RPBE//rev-vdW-DF2 gives CH3C(CH2)NH2* on Al-terminated NiAl(100) (remark: the same calculation in rev-vdW-DF2 missed its lab check) an E_ad (negative = bound) of -1.59 eV and a formation energy E_f with respect to gaseous CH4, NH3 and H2 of 2.06 eV.
transition-state theory on r²SCAN+rVV10 predicts that the reaction Si-H + HBr → Si-Br + H2 of one molecule with one Si-H bond in hydrogenated amorphous silicon-carbon alloy (a-SiC:H) with 42 at.% H (model composition Si40C44H60) (attacked site SiH_1C_1Si_2, representative 1.48 Å bond, leaving H bound to 1 Si) (remark: not checked against measurements; the glass is a bond-switching model; other bonds change too; may be several orders of magnitude too high; the highest of 2 saddles; the molecule is no longer intact at the start; a higher saddle may lie on the way; no tunnelling or back reaction) has a log10 of the reaction rate constant k in s⁻¹ at 25 °C, starting from the molecular precursor state beside the bond of -20.5.
HISS gives a pair made of a substitutional Hf impurity at the In site and a substitutional W impurity at the In site in GaInO4Zn in P2/m, #10 (ordered cation arrangement, In site with 6 O at 2.19 Å average plus In site with 6 O at 2.19 Å average, magnetization 1 μB in charge state +3, 2 μB in charge state +2, metastable geometry in charge state +3) (remark: the pair isn't bound at some charges; such values missed their lab check) a Franck–Condon energy E_FC in final charge state +3, from the ground-state geometry of initial charge state +2 of 1.02 eV, a Huang–Rhys factor in charge state +3, starting from the geometry of charge state +2 of 24, a ħω_eff, charge state q = +3, along the +3/+2 configuration coordinate of 38 meV, a Franck–Condon energy E_FC in final charge state +2, from the ground-state geometry of initial charge state +3 of 1.06 eV, a Huang–Rhys factor in charge state +2, starting from the geometry of charge state +3 of 26 and a ħω_eff, charge state q = +2, along the +3/+2 configuration coordinate of 36 meV.
binary-encounter-Bethe (BEB) theory on G0W0 levels//ωB97X-D3(BJ) gives gaseous SnBr2I (name: dibromoiodotin) (remark: this method missed its lab check) a maximum of the total ionization cross section σ_ion(E) for electron collisions of 18.3 Å².
PBEsol on HSE06 geometries predicts that a substitutional Ir impurity at the Al site in corundum (Al2O3) (charge +1, spin 1/2, about C3 symmetry, nucleus: Ir with 6 O at 1.97 to 1.99 Å, part of the defect and with the most spin) (remark: transition-metal guests' couplings missed their lab check; much of the isotropic part may be the PAW potential's error; the PAW potential made test molecules' isotropic parts too large; the orbital term is left out, and may be large; the isotropic part lacks core polarization) has an isotropic ¹⁹³Ir hyperfine coupling a of -45.5 MHz.
HSE06 hybrid DFT predicts that a pair made of a substitutional Al impurity at the Zr site and a substitutional W impurity at the Hf site in ordered Hf0.5Zr0.5O2 in Pc, #7 (polar orthorhombic phase, Hf and Zr in alternate (001) planes, charge +2, spin 1/2, about C1 symmetry, nucleus: O with 1 Al at 1.99 Å, 1 Zr at 2.06 Å and 1 Hf at 2.16 Å, 2.35 Å from the atom with the most spin) has a ¹⁷O principal hyperfine coupling constant (smallest in magnitude) of -7.09 MHz, an intermediate-magnitude principal value of the ¹⁷O hyperfine tensor of -7.76 MHz, a largest-magnitude principal value of the ¹⁷O hyperfine tensor of -99.9 MHz and an A_iso^core(¹⁷O) of 26.2 MHz.
HSE06 on r²SCAN geometries gives the O atom (of those within 4 Å) whose 1s level changes most at an O vacancy (charge 0) in amorphous In-Ga-Zn oxide (In:Ga:Zn = 1:3:6) (remark: such values missed their lab check; a learned potential made the glass; some sites may ionize in a larger cell; some sites include a lasting rearrangement of the glass) a site-averaged magnitude of C_Q for ¹⁷O (33 sites) of 3.56 MHz, a lower end of the range of ¹⁷O C_Q magnitudes across 33 sites of 1.54 MHz, a maximum magnitude of the ¹⁷O quadrupolar coupling constant C_Q over 33 sites of 5.97 MHz, a 1σ variation over 33 sites in the unsigned ¹⁷O NMR quadrupolar coupling C_Q of 1.41 MHz and an unsigned ¹⁷O QCC (C_Q), avg. of the 3 O(1 Ga, 2 Zn) sites of 4.94 MHz.
HSE06 on r²SCAN geometries predicts that hexagonal SiC (4H, P6₃mc) containing 7.6×10²⁰ Tl atoms/cm³ in place of 1.56% of the C atoms (neutral dopants periodically arranged on hexagonal sites (4 Si neighbors, symmetry 3m), undoped lattice constants from r2SCAN, SOC omitted) (remark: not checked against measurements; another form is close in energy, and other methods may prefer it) has a ΔE_VBM (doped − undoped, lowest sublevel, maj. spin) of -0.123 eV, a spectral weight (SW) of the lowest-energy majority-spin level arising from VBM splitting of 86 %, a ΔE on doping, 2nd-lowest split VBM level (majority spin) of 1.613 eV and a spectral weight of the second-lowest VBM-derived level (majority spin) of 9 %.